Calculated properties

Ru2Al3 (space group I4/mmm), +2% uniaxial strain along [100], other dimensions held
functional: HSE06 hybrid DFT
remark: without LO-TO splitting
highest-frequency Γ mode without LO–TO splitting: 417 cm-1

Sc4PSe3 (space group Pm-3m), +2% biaxial strain in the (111) plane, other dimensions held
functional: HSE06 hybrid DFT
remark: without LO-TO splitting
highest-frequency Γ mode without LO–TO splitting: 273 cm-1